* hydroxylated wz-ZnO(0001) (5.6 μ-OH nm⁻²), surface Zn atom (bonded to 3 O, and to O of the adsorbate; 1.3 Å below the adsorbate-free surface's top heavy atom) beside intact adsorbed hexafluoroacetylacetone (enol), coverage = 0.92/nm2: r²SCAN ΔSCF on r²SCAN+rVV10 geometries (remark: its lab check passed, but had no case like this; the slab has an unscreened polarization field; the slab's own field lowers the top's lines by roughly 0.2 eV against the substrate's; its calibration, in a metal, may not carry over; a bond of the surface opens) Zn 2p3/2 BE (vs. E_vac of the adsorbate-free surface, one-point calibration to experiment) 1024.08 eV
* the aqueous cleavage of the Si-Sb bond of SiF3-SbH2 (a cluster model of antimony-doped silicon) by F⁻, 3 further explicit waters, etchant at 1 mol/L, associative path: ωB97M-V/SMD//B3LYP-D4 (remark: this method missed its lab check; rough, as its top isn't a saddle) activation free energy at 25 °C (largest rise from the reactants or any earlier minimum) 34.2 kJ mol⁻¹, log10 k (Eyring, per bond, k in s⁻¹, 25 °C, 1 M etchant) 6.8, log10 of the dilute-limit bimolecular TST rate constant per bond in M⁻¹ s⁻¹ at 25 °C 6.8
* Cl at the coincidence interface of W(001) with TiN(001), one solute atom per 0.80 nm², matched at 8:9 surface cells, rotated by 45°, TiN strained by -0.2% and -0.2%: DFT-r2SCAN (remark: this method missed its lab check; an idealized interface, with no sites tried inside the TiN; a lower, rearranged form isn't counted) Rice-Wang change in work of separation per solute atom, solute on the TiN fracture surface (negative if embrittling) -3.02 eV, change in interfacial work of separation ΔW_sep per area, solute on the TiN side after fracture -0.60 J/m^2
* bixbyite indium oxide, N–Ti complex (N_O–Ti_In), charge 0, on the In site with 6 O at 2.13 to 2.23 Å, atom: Ti with 1 N at 1.86 Å and 5 O at 2.00 to 2.32 Å, part of the defect: PBEsol ΔSCF on r²SCAN geometries (remark: such values missed their lab check, which had only other elements) Ti 2p binding energy minus that of titanium substituting for indium in charge state +1 -1.06 eV
* the reaction Co(tmeda)Cl2(g) + 4/21 O3(g) → Co(s) + 6/7 tmeda(g) + 2/7 HCN(g) + 4/7 CO(g) + 2 HCl(g), tmeda: tetramethylethylenediamine: ωB97M-V with measured sublimation enthalpies (remark: this method missed its lab check) enthalpy of reaction at 298 K 0.81 eV
* polar orthorhombic (space group No. 29) HfO2 with Sr on 3.12% of cation sites, compensating V_O on 1.56% and uncompensated V_O on 3.12% of O sites, zero pressure, one Hf31SrO61 SQS: r²SCAN+rVV10 volume per cation site 33.21 Å3, average polar anion displacement relative to the fluorite structure 0.284 Å
* hexagonal boron nitride, Al–O complex (Al_B–O_N), at the measured lattice, charge -1, atom: Al with 2 N at 1.82 Å, 1 O at 1.91 Å and 1 B at 2.16 Å, part of the defect: PBEsol ΔSCF on r²SCAN geometries (remark: such values missed their lab check, which had only other elements) Al 2p binding energy minus that of aluminum substituting for boron in charge state 0 -1.32 eV
* amorphous InGaO_x (In/Ga = 1/2), O atom (bonded to 1 In and 2 Ga; 2.34 Å from the defect) at an O vacancy holding two H (charge +2; as one H on metal and a hydroxyl; the missing O was bonded to 1 In and 2 Ga; nearest metals Ga at 1.9 Å, In at 2.2 Å, Ga at 2.5 Å, Ga at 2.8 Å and Ga at 3.6 Å): LAK on r²SCAN geometries (remark: such values missed their lab check; a learned potential made the glass) ¹⁷O quadrupole coupling constant (C_Q) 5.19 MHz
* second TS in HF-induced cleavage of the Ti-O bond of Ti(OSiH3)2(OH)-OSiH3 in water (cluster model of an Ti silicate), 3 further explicit waters, etchant at 1 mol/L, a path on which the metal first binds the new group; at this point: H transfer: ωB97M-V/SMD//B3LYP-D4 Ti–O(leaving group) Wiberg bond index 0.42, IAO charge on the central Ti atom 1.56 e, IAO charge on the leaving O -0.92 e
* gaseous Zr(NH2)3Cl: ωB97X-D3(BJ) molecular dipole moment 2.96 D
* aluminum nitride (AlN), C–Hf complex (C_N–Hf_Al), trigonal C_3v center, charge q = 0: DFT-r2SCAN mean separation of the defect's carbon atom from 3 neighbouring aluminum atoms 1.913 Å, total magnetic moment (spin contribution) 0 μ_B
* gas-phase dissociative electron attachment e⁻ + Hf(SiCl3)(NMe2)3 → Hf(SiCl3)(NMe2)2 + NMe2⁻: PBE0-D3(BJ)//ωB97X-D3(BJ) (remark: not checked against measurements) Eth (thermochemical, 0 K) 3.94 eV
* hydroxylated (101) face of α-cristobalite SiO2 with 4.9 OH nm⁻² present as single silanols, band of the rock of CH3 bonded to O (4 modes per cell) at the reacting site after the step O-Hf(OMe)3* + H2O → O-Hf(OH)(OMe)2* + MeOH (earlier: Hf(OMe)4 monomer binds at O-H and loses OMe as MeOH), 1.6 nm² per periodic cell: DFT-PBEsol (remark: not checked against measurements; the product may have lower forms) out-of-plane IR intensity per cell 3.4 km/mol
* one Al adatom on strained Ir(111) (εxx = εyy = +1.5%): DFT-PBEsol (remark: not checked against measurements) hopping diffusion barrier E_hop along the lowest-barrier direction 0.288 eV
* Zn3MgSe4 in P-43m, interstitial Ti atom, chemically ordered alloy: DFT-HSE06 (remark: a lower state may be missing; less sure for a partly filled d or f shell; the host's gap may be too narrow; this method missed its lab check) E(2+/+) - E_VBM 1.76 eV, E_CBM - E(2+/+) 0.88 eV
* HfO2 with the monoclinic P21/c structure, Y acceptors on 6.25% of the cation sublattice, O-site vacancies (1.56%) providing charge compensation, on a (001) polar-phase template at -1% epitaxial strain, in its own energetically favored orientation, one Hf30Y2O63 quasirandom configuration: DFT-r2SCAN (remark: not checked against measurements) total energy relative to the ferroelectric orthorhombic (Pca2_1) film -38.7 meV per formula unit
* substitutional Ru on the Al sublattice at the NiAl(110)/bcc Ta(110) coincidence interface, area per solute 0.70 nm², surface cell ratio 2:3, relative rotation 0°, residual Ta strain 0.1% / 0.1%: DFT-r2SCAN (remark: this method missed its lab check; an idealized interface, with no sites tried inside the Ta; the conductor would break within itself first) Rice-Wang change in work of separation per solute atom, solute on the Ta fracture surface (negative if embrittling) 1.35 eV, change in work of separation per unit area (solute on the Ta fracture surface) 0.31 J/m^2
* low-density a-InGaZnO4 (ρ = 5.24 g/cm³), O atom (neighbours Ga at 1.84 Å (which has 4 O), Zn at 1.94 Å (4 O), In at 2.05 Å (3 O); 3.66 Å from the defect) at an O vacancy holding one H (charge 0; as H on metal; the missing O was bonded to 2 In and 2 Zn; nearest metals Zn at 1.8 Å, Zn at 2.0 Å, Ga at 3.3 Å, In at 3.3 Å and In at 3.4 Å): LAK on r²SCAN geometries (remark: a learned potential made the glass; it may ionize in a larger cell; this form is never the stable one in HSE06) l = 0 component of the spin population in the atom's PAW augmentation sphere 0.008 electrons, p-electron spin moment of the atom within its PAW sphere 0.085 electrons
* hydroxylated m-ZrO2(-111) slab with 4.5 bridge-bonded OH per nm² of surface, surface Zr atom (bonded to 6 O; 1.3 Å below the adsorbate-free surface's top heavy atom) beside the adsorbed product of the step O-H* + GaMe3 → O-GaMe2* + CH4, coverage = 0.75/nm2: r²SCAN+rVV10 (remark: the product may have lower forms) Zr-O bond length (min) 1.98 Å, maximum Zr–O bond length 2.21 Å
* gaseous Zr(O)H2, name: dihydridooxozirconium: binary-encounter-Bethe (BEB) theory on G0W0 levels//ωB97X-D3(BJ) (remark: not checked against measurements) 12 eV total electron ionisation (EI) cross-section 0.480 Å², 15 eV total electron ionisation (EI) cross-section 1.92 Å², 20 eV total electron ionisation (EI) cross-section 3.82 Å², 30 eV total electron ionisation (EI) cross-section 5.94 Å², 50 eV total electron ionisation (EI) cross-section 7.47 Å², 70 eV total electron ionisation (EI) cross-section 7.77 Å²
* short-circuited Rh(111)/Hf0.5Zr0.5O2(111)/Rh(111) capacitor with the film in the ferroelectric Pca2_1 phase, 6 cation planes thick, ordered alloy, fcc Rh strained to fit the film, abrupt single-domain model, polarization counted from cubic fluorite, with 1/2 O added and 1/2 H added for each outermost cation at its top interface, polarized away from the top interface, at the interface that the polarization points toward: r²SCAN+rVV10 (remark: not checked against measurements) interlayer spacing between the last cation layer of the film and the first electrode layer 2.75 Å, first-layer buckling of the electrode 0.17 Å, total Bader charge in the interface-side half of the electrode slab -1.07 e/nm², ⟨q_Bader⟩ of the film's outermost O atoms -1.25 e, maximum vertical offset Δz of the film's O from its outermost cations (positive toward the electrode) 0.78 Å
* clean (0001) surface of titanium, Mo atom (in C4MoO4; bonded to 4 C, and to 2 Ti of the surface) of reacted Mo(CO)6 (split into C4MoO4 (on Ti), C (on Ti), O (on Ti) and CO (on Ti)), coverage = 0.84/nm2: r²SCAN on r²SCAN+rVV10 geometries (remark: other products may be lower) net Bader charge of the molybdenum atom in the ground state 1.03 e, Bader atomic charge q(Mo) in the core-hole final state, hole charge counted 0.66 e, adsorbate's uptake of Bader electrons in response to core ionisation (overstates the charge transfer) 1.01
* CdMg3Te4 in P-43m, substitutional Ag on the Mg site, chemically ordered alloy: DFT-HSE06 nearest-neighbor Ag-Te distance (charge state +1) 2.75 Å, magnitude of the Ag displacement from its lattice site for defect charge +1 0.09 Å
* vacuum-separated Hf0.5Zr0.5O2 (100) slab containing 6 cation planes and constructed from the nonpolar orthorhombic structure (space group Pbcn), 4.9 x 5.7 x 5.2 Å reference cell for hkl, interleaved Hf and Zr planes, top and bottom surfaces each with 1 HF adsorbed per 30 Å² cell: one-shot HSE06 on r²SCAN+rVV10 orbitals and geometries (remark: not checked against measurements; the bare film is only metastable) average adsorption energy E_ads per HF molecule, referenced to the clean slab (negative if favourable) -2.410 eV